Ti:Hf0.5Zr0.5O2 in the antipolar Pbca phase, 9.38 cation% Ti (cell and ions relaxed to zero stress, single Zr15Hf14Ti3O64 SQS cell) was studied in DFT (LDA) (remark: not checked against measurements), where its smallest pseudocubic lattice constant equals 4.937 Å, its intermediate pseudocubic lattice parameter equals 4.993 Å and its longest pseudocubic axis equals 5.169 Å.

Within DD-r2SCAN, a cadmium atom occupying a silicon lattice site (Cd_Si) in alpha-quartz SiO2 (total magnetic moment 1 μB for q = +1 and 0 μB for q = 0) (remark: it has rearranged away from the named sites; the same atoms are lower as another defect; such barriers missed their lab check, and real ones can be far lower) is found to have a hole capture barrier from Marcus theory (initial charge state 0) of 0.38 eV.